DFT results

## VNi15Al4 (space group P4/m)
DFT-r2SCAN results
B_0: 211 GPa

## ZrSnO4 (space group Cmmm), (110) surface
DFT-r2SCAN results
E_surf: 1.37 J/m²